Relaxed structures from a DFT study of SiMe3Cl adsorbed on Cu(100), with half a layer of Cl in fourfold hollows (c(2×2))

They can include metastable forms and reference structures, such as a clean host or a free molecule. Learned potentials proposed many of the starting structures, and made any amorphous part.

A slab (C3Cl9Cu64H9Si), relaxed in r2SCAN+rVV10 with the first 32 atoms held:
86
Lattice="10.07 0 0 0 10.07 0 0 0 28" pbc="T T F"
Cu 1.259 1.259 5
Cu 3.776 1.259 5
Cu 6.294 1.259 5
Cu 8.811 1.259 5
Cu 1.259 3.776 5
Cu 3.776 3.776 5
Cu 6.294 3.776 5
Cu 8.811 3.776 5
Cu 1.259 6.294 5
Cu 3.776 6.294 5
Cu 6.294 6.294 5
Cu 8.811 6.294 5
Cu 1.259 8.811 5
Cu 3.776 8.811 5
Cu 6.294 8.811 5
Cu 8.811 8.811 5
Cu 0 0 6.78
Cu 2.518 0 6.78
Cu 5.035 0 6.78
Cu 7.553 0 6.78
Cu 0 2.518 6.78
Cu 2.518 2.518 6.78
Cu 5.035 2.518 6.78
Cu 7.553 2.518 6.78
Cu 0 5.035 6.78
Cu 2.518 5.035 6.78
Cu 5.035 5.035 6.78
Cu 7.553 5.035 6.78
Cu 0 7.553 6.78
Cu 2.518 7.553 6.78
Cu 5.035 7.553 6.78
Cu 7.553 7.553 6.78
Cu 1.259 1.26 8.584
Cu 3.776 1.259 8.569
Cu 6.294 1.259 8.582
Cu 8.812 1.261 8.568
Cu 1.258 3.776 8.57
Cu 3.775 3.777 8.584
Cu 6.294 3.777 8.569
Cu 8.812 3.776 8.585
Cu 1.26 6.293 8.583
Cu 3.776 6.294 8.57
Cu 6.293 6.293 8.584
Cu 8.811 6.292 8.568
Cu 1.261 8.812 8.568
Cu 3.776 8.811 8.585
Cu 6.292 8.811 8.568
Cu 8.812 8.811 8.579
Cu 0.002 0.002 10.36
Cu 2.518 0 10.368
Cu 5.035 0 10.366
Cu 7.552 0.001 10.36
Cu -0.001 2.517 10.369
Cu 2.516 2.518 10.368
Cu 5.033 2.52 10.362
Cu 7.553 2.518 10.366
Cu 0 5.034 10.369
Cu 2.517 5.036 10.369
Cu 5.035 5.036 10.367
Cu 7.552 5.035 10.368
Cu 0.003 7.55 10.36
Cu 2.519 7.553 10.369
Cu 5.035 7.553 10.369
Cu 7.551 7.551 10.36
Cl 1.26 1.258 12.023
Cl 6.283 1.27 12.015
Cl 3.775 3.778 12.022
Cl 8.809 3.778 12.022
Cl 1.256 6.297 12.018
Cl 6.295 6.292 12.023
Cl 3.775 8.813 12.021
Cl 8.815 8.808 11.993
H 8.767 1.022 13.798
H 6.522 8.847 13.792
C 8.534 1.197 14.85
C 6.344 9.077 14.843
H 7.801 2.006 14.9
H 5.535 9.811 14.892
H 9.448 1.536 15.342
H 6.002 8.163 15.332
Cl 9.347 8.259 15.507
Si 7.877 9.731 15.669
C 7.587 10.016 17.483
H 6.822 0.713 17.629
H 8.499 0.28 17.98
H 7.247 9.103 17.975

A slab (C3Cl9Cu64H9Si), relaxed in r2SCAN+rVV10 with the first 32 atoms held:
86
Lattice="10.07 0 0 0 10.07 0 0 0 28" pbc="T T F"
Cu 1.259 1.259 5
Cu 3.776 1.259 5
Cu 6.294 1.259 5
Cu 8.811 1.259 5
Cu 1.259 3.776 5
Cu 3.776 3.776 5
Cu 6.294 3.776 5
Cu 8.811 3.776 5
Cu 1.259 6.294 5
Cu 3.776 6.294 5
Cu 6.294 6.294 5
Cu 8.811 6.294 5
Cu 1.259 8.811 5
Cu 3.776 8.811 5
Cu 6.294 8.811 5
Cu 8.811 8.811 5
Cu 0 0 6.78
Cu 2.518 0 6.78
Cu 5.035 0 6.78
Cu 7.553 0 6.78
Cu 0 2.518 6.78
Cu 2.518 2.518 6.78
Cu 5.035 2.518 6.78
Cu 7.553 2.518 6.78
Cu 0 5.035 6.78
Cu 2.518 5.035 6.78
Cu 5.035 5.035 6.78
Cu 7.553 5.035 6.78
Cu 0 7.553 6.78
Cu 2.518 7.553 6.78
Cu 5.035 7.553 6.78
Cu 7.553 7.553 6.78
Cu 1.259 1.259 8.584
Cu 3.777 1.258 8.569
Cu 6.294 1.26 8.584
Cu 8.811 1.259 8.569
Cu 1.259 3.777 8.568
Cu 3.777 3.776 8.582
Cu 6.294 3.775 8.568
Cu 8.812 3.776 8.583
Cu 1.259 6.294 8.585
Cu 3.776 6.294 8.568
Cu 6.294 6.293 8.58
Cu 8.813 6.294 8.568
Cu 1.259 8.811 8.569
Cu 3.776 8.812 8.585
Cu 6.294 8.813 8.567
Cu 8.812 8.813 8.584
Cu 0 0 10.368
Cu 2.518 -0.001 10.367
Cu 5.036 0.001 10.368
Cu 7.553 0.001 10.369
Cu 0 2.518 10.368
Cu 2.517 2.517 10.364
Cu 5.037 2.517 10.368
Cu 7.552 2.518 10.37
Cu 0.002 5.036 10.367
Cu 2.518 5.036 10.366
Cu 5.035 5.033 10.362
Cu 7.555 5.032 10.362
Cu 0.001 7.553 10.368
Cu 2.519 7.553 10.368
Cu 5.034 7.554 10.36
Cu 7.556 7.555 10.359
Cl 1.258 1.254 12.022
Cl 6.295 1.258 12.019
Cl 3.767 3.769 12.007
Cl 8.818 3.779 12.014
Cl 1.258 6.298 12.025
Cl 6.3 6.303 11.996
Cl 3.78 8.815 12.028
Cl 8.809 8.809 12.026
H 3.996 6.33 13.817
H 6.851 7.291 14.663
Cl 6.22 3.964 14.762
H 3.101 5.224 14.862
C 3.808 6.056 14.857
H 3.33 6.911 15.344
Si 5.383 5.609 15.739
C 6.626 6.99 15.687
H 7.562 6.692 16.164
H 6.24 7.866 16.217
H 4.349 4.234 17.514
C 5.043 5.076 17.488
H 5.962 4.772 17.991
H 4.6 5.897 18.058

A slab (C3Cl9Cu64H9Si), relaxed in r2SCAN+rVV10 with the first 32 atoms held:
86
Lattice="10.07 0 0 0 10.07 0 0 0 28" pbc="T T F"
Cu 1.259 1.259 5
Cu 3.776 1.259 5
Cu 6.294 1.259 5
Cu 8.811 1.259 5
Cu 1.259 3.776 5
Cu 3.776 3.776 5
Cu 6.294 3.776 5
Cu 8.811 3.776 5
Cu 1.259 6.294 5
Cu 3.776 6.294 5
Cu 6.294 6.294 5
Cu 8.811 6.294 5
Cu 1.259 8.811 5
Cu 3.776 8.811 5
Cu 6.294 8.811 5
Cu 8.811 8.811 5
Cu 0 0 6.78
Cu 2.518 0 6.78
Cu 5.035 0 6.78
Cu 7.553 0 6.78
Cu 0 2.518 6.78
Cu 2.518 2.518 6.78
Cu 5.035 2.518 6.78
Cu 7.553 2.518 6.78
Cu 0 5.035 6.78
Cu 2.518 5.035 6.78
Cu 5.035 5.035 6.78
Cu 7.553 5.035 6.78
Cu 0 7.553 6.78
Cu 2.518 7.553 6.78
Cu 5.035 7.553 6.78
Cu 7.553 7.553 6.78
Cu 1.259 1.259 8.584
Cu 3.776 1.259 8.569
Cu 6.293 1.258 8.583
Cu 8.812 1.258 8.569
Cu 1.259 3.776 8.568
Cu 3.777 3.776 8.584
Cu 6.293 3.777 8.569
Cu 8.811 3.776 8.582
Cu 1.259 6.294 8.582
Cu 3.778 6.294 8.568
Cu 6.294 6.294 8.584
Cu 8.811 6.294 8.568
Cu 1.259 8.813 8.568
Cu 3.778 8.812 8.584
Cu 6.294 8.811 8.569
Cu 8.811 8.812 8.584
Cu 0 0 10.368
Cu 2.518 0.001 10.368
Cu 5.035 0 10.368
Cu 7.552 -0.001 10.368
Cu 0.001 2.517 10.366
Cu 2.517 2.518 10.369
Cu 5.034 2.517 10.368
Cu 7.551 2.516 10.363
Cu 0 5.035 10.363
Cu 2.519 5.034 10.362
Cu 5.036 5.035 10.368
Cu 7.552 5.037 10.366
Cu 2.52 7.555 10.36
Cu 5.036 7.553 10.368
Cu 7.553 7.552 10.37
Cu 10.069 7.554 10.363
Cl 1.259 1.257 12.019
Cl 6.293 1.257 12.018
Cl 3.778 3.779 12.022
Cl 8.803 3.769 12.008
Cl 1.267 6.3 12.009
Cl 6.292 6.295 12.019
Cl 3.774 8.809 12.021
Cl 8.815 8.812 12.022
H 1.257 3.998 13.837
H 9.048 6.295 13.832
H 0.171 3.007 14.819
H 8.045 5.23 14.826
H 1.944 6.949 14.838
C 0.936 3.784 14.86
C 8.834 5.985 14.858
H 1.795 3.384 15.404
H 8.447 6.853 15.397
Si 0.293 5.322 15.689
C 1.615 6.622 15.828
H 2.485 6.237 16.363
H 1.249 7.497 16.369
Cl 9.812 4.783 17.619

A slab (C3Cl9Cu64H9Si), relaxed in r2SCAN+rVV10 with the first 32 atoms held:
86
Lattice="10.07 0 0 0 10.07 0 0 0 28" pbc="T T F"
Cu 1.259 1.259 5
Cu 3.776 1.259 5
Cu 6.294 1.259 5
Cu 8.811 1.259 5
Cu 1.259 3.776 5
Cu 3.776 3.776 5
Cu 6.294 3.776 5
Cu 8.811 3.776 5
Cu 1.259 6.294 5
Cu 3.776 6.294 5
Cu 6.294 6.294 5
Cu 8.811 6.294 5
Cu 1.259 8.811 5
Cu 3.776 8.811 5
Cu 6.294 8.811 5
Cu 8.811 8.811 5
Cu 0 0 6.78
Cu 2.518 0 6.78
Cu 5.035 0 6.78
Cu 7.553 0 6.78
Cu 0 2.518 6.78
Cu 2.518 2.518 6.78
Cu 5.035 2.518 6.78
Cu 7.553 2.518 6.78
Cu 0 5.035 6.78
Cu 2.518 5.035 6.78
Cu 5.035 5.035 6.78
Cu 7.553 5.035 6.78
Cu 0 7.553 6.78
Cu 2.518 7.553 6.78
Cu 5.035 7.553 6.78
Cu 7.553 7.553 6.78
Cu 1.258 1.261 8.583
Cu 3.777 1.261 8.568
Cu 6.295 1.26 8.584
Cu 8.811 1.259 8.569
Cu 1.259 3.777 8.569
Cu 3.776 3.777 8.585
Cu 6.294 3.776 8.569
Cu 8.812 3.776 8.584
Cu 1.258 6.293 8.583
Cu 3.776 6.293 8.568
Cu 6.295 6.293 8.582
Cu 8.812 6.294 8.569
Cu 1.257 8.812 8.567
Cu 3.776 8.812 8.581
Cu 6.295 8.812 8.568
Cu 8.811 8.812 8.584
Cu -0.001 0.001 10.368
Cu 2.515 0.004 10.358
Cu 5.038 0.003 10.36
Cu 7.552 0 10.369
Cu 0.001 2.518 10.368
Cu 2.518 2.52 10.369
Cu 5.035 2.519 10.369
Cu 7.553 2.517 10.368
Cu 0.001 5.035 10.368
Cu 2.518 5.036 10.369
Cu 5.034 5.036 10.367
Cu 7.553 5.034 10.364
Cu -0.001 7.553 10.367
Cu 2.516 7.551 10.36
Cu 5.037 7.552 10.361
Cu 7.552 7.554 10.367
Cl 1.262 1.258 12.021
Cl 6.29 1.263 12.022
Cl 3.775 3.778 12.022
Cl 8.813 3.776 12.018
Cl 1.257 6.298 12.02
Cl 6.299 6.287 12.012
Cl 3.771 8.82 12.002
Cl 8.814 8.813 12.018
H 6.089 8.818 13.817
H 3.748 6.6 13.862
H 3.134 9.636 14.726
H 4.764 5.626 14.931
C 4.025 6.429 14.905
H 7.031 7.765 14.88
C 6.271 8.549 14.861
H 3.136 6.085 15.438
H 6.678 9.427 15.367
Si 4.7 7.982 15.682
C 3.43 9.34 15.735
H 3.826 0.151 16.244
H 2.535 9.017 16.27
Cl 5.183 7.507 17.647

The free adsorbate (C3ClH9Si), relaxed in r2SCAN+rVV10:
14
C3ClH9Si
Si 0.283 -0.283 -0.04
C -1.247 -0.933 -0.873
H -2.055 -0.199 -0.819
H -1.066 -1.158 -1.925
H -1.59 -1.848 -0.388
C 0.937 1.249 -0.866
H 0.204 2.058 -0.811
H 1.851 1.589 -0.378
H 1.164 1.071 -1.918
C -0.01 0.004 1.773
H 0.902 0.338 2.269
H -0.775 0.77 1.92
H -0.347 -0.909 2.264
Cl 1.749 -1.75 -0.209

A slab (C3Cl9Cu64H9Si), relaxed in rev-vdW-DF2 with the first 32 atoms held:
86
Lattice="10.204 0 0 0 10.204 0 0 0 28.3724" pbc="T T F"
Cu 1.276 1.276 5.066
Cu 3.826 1.276 5.066
Cu 6.378 1.276 5.066
Cu 8.928 1.276 5.066
Cu 1.276 3.826 5.066
Cu 3.826 3.826 5.066
Cu 6.378 3.826 5.066
Cu 8.928 3.826 5.066
Cu 1.276 6.378 5.066
Cu 3.826 6.378 5.066
Cu 6.378 6.378 5.066
Cu 8.928 6.378 5.066
Cu 1.276 8.928 5.066
Cu 3.826 8.928 5.066
Cu 6.378 8.928 5.066
Cu 8.928 8.928 5.066
Cu 0 0 6.87
Cu 2.551 0 6.87
Cu 5.102 0 6.87
Cu 7.653 0 6.87
Cu 0 2.551 6.87
Cu 2.551 2.551 6.87
Cu 5.102 2.551 6.87
Cu 7.653 2.551 6.87
Cu 0 5.102 6.87
Cu 2.551 5.102 6.87
Cu 5.102 5.102 6.87
Cu 7.653 5.102 6.87
Cu 0 7.653 6.87
Cu 2.551 7.653 6.87
Cu 5.102 7.653 6.87
Cu 7.653 7.653 6.87
Cu 1.277 1.277 8.694
Cu 3.826 1.276 8.68
Cu 6.377 1.276 8.693
Cu 8.929 1.278 8.678
Cu 1.275 3.827 8.68
Cu 3.826 3.828 8.695
Cu 6.378 3.827 8.68
Cu 8.929 3.827 8.695
Cu 1.277 6.377 8.693
Cu 3.827 6.378 8.68
Cu 6.377 6.377 8.693
Cu 8.929 6.375 8.678
Cu 1.278 8.929 8.678
Cu 3.827 8.928 8.695
Cu 6.376 8.929 8.678
Cu 8.93 8.928 8.688
Cu 0.003 0.003 10.486
Cu 2.552 0 10.496
Cu 5.102 -0.001 10.494
Cu 7.652 0.001 10.486
Cu 0 2.551 10.497
Cu 2.55 2.552 10.495
Cu 5.101 2.553 10.492
Cu 7.654 2.551 10.494
Cu 0 5.101 10.497
Cu 2.55 5.103 10.497
Cu 5.101 5.103 10.495
Cu 7.653 5.102 10.496
Cu 0.004 7.65 10.486
Cu 2.552 7.653 10.497
Cu 5.102 7.653 10.497
Cu 7.651 7.651 10.486
Cl 8.93 8.926 12.128
Cl 1.278 1.273 12.164
Cl 6.368 1.285 12.162
Cl 3.825 3.828 12.165
Cl 8.928 3.827 12.164
Cl 1.273 6.38 12.16
Cl 6.38 6.375 12.165
Cl 3.826 8.929 12.164
H 8.924 0.971 14.019
H 6.668 8.934 14.016
C 8.731 1.112 15.092
C 6.528 9.124 15.09
H 7.988 1.919 15.198
H 5.723 9.87 15.198
H 9.667 1.444 15.564
H 6.191 8.188 15.559
Cl 9.571 8.266 15.603
Si 8.103 9.743 15.886
C 7.892 9.954 17.731
H 7.128 0.515 17.943
H 8.833 0.069 18.202
H 7.574 9.014 18.203

A slab (C3Cl9Cu64H9Si), relaxed in vdW-DF2 with the first 32 atoms held:
86
Lattice="10.6168 0 0 0 10.6168 0 0 0 29.5204" pbc="T T F"
Cu 1.327 1.327 5.272
Cu 3.981 1.327 5.272
Cu 6.636 1.327 5.272
Cu 9.289 1.327 5.272
Cu 1.327 3.981 5.272
Cu 3.981 3.981 5.272
Cu 6.636 3.981 5.272
Cu 9.289 3.981 5.272
Cu 1.327 6.636 5.272
Cu 3.981 6.636 5.272
Cu 6.636 6.636 5.272
Cu 9.289 6.636 5.272
Cu 1.327 9.289 5.272
Cu 3.981 9.289 5.272
Cu 6.636 9.289 5.272
Cu 9.289 9.289 5.272
Cu 0 0 7.148
Cu 2.655 0 7.148
Cu 5.308 0 7.148
Cu 7.963 0 7.148
Cu 0 2.655 7.148
Cu 2.655 2.655 7.148
Cu 5.308 2.655 7.148
Cu 7.963 2.655 7.148
Cu 0 5.308 7.148
Cu 2.655 5.308 7.148
Cu 5.308 5.308 7.148
Cu 7.963 5.308 7.148
Cu 0 7.963 7.148
Cu 2.655 7.963 7.148
Cu 5.308 7.963 7.148
Cu 7.963 7.963 7.148
Cu 1.33 1.329 9.043
Cu 3.981 1.328 9.042
Cu 6.635 1.328 9.041
Cu 9.291 1.331 9.037
Cu 1.327 3.982 9.043
Cu 3.981 3.982 9.045
Cu 6.636 3.982 9.042
Cu 9.29 3.982 9.046
Cu 1.329 6.634 9.043
Cu 3.981 6.636 9.043
Cu 6.634 6.633 9.043
Cu 9.29 6.631 9.039
Cu 1.332 9.29 9.039
Cu 3.981 9.29 9.046
Cu 6.632 9.289 9.037
Cu 9.293 9.287 9.031
Cu 0.005 0.004 10.892
Cu 2.655 0.002 10.911
Cu 7.961 0.002 10.888
Cu -0.001 2.655 10.91
Cu 2.654 2.655 10.909
Cu 5.305 2.658 10.903
Cu 7.965 2.652 10.907
Cu 0 5.306 10.912
Cu 2.652 5.311 10.91
Cu 5.308 5.31 10.909
Cu 7.961 5.308 10.911
Cu 0.005 7.959 10.893
Cu 2.657 7.963 10.912
Cu 5.308 7.964 10.91
Cu 7.959 7.958 10.892
Cu 5.311 10.615 10.907
Cl 9.284 9.295 12.604
Cl 1.321 1.331 12.657
Cl 6.607 1.356 12.651
Cl 3.966 3.997 12.655
Cl 9.281 3.985 12.658
Cl 6.631 6.641 12.657
Cl 1.313 6.65 12.651
Cl 3.978 9.299 12.658
H 9.243 1 14.496
H 6.96 9.336 14.495
C 9.002 1.176 15.546
C 6.783 9.577 15.546
H 8.258 1.978 15.592
H 5.982 10.323 15.591
H 9.909 1.527 16.045
H 6.431 8.67 16.044
Cl 9.84 8.734 16.184
Si 8.343 10.234 16.375
C 8.067 10.509 18.217
H 7.302 0.659 18.374
H 8.984 0.224 18.708
H 7.732 9.592 18.707
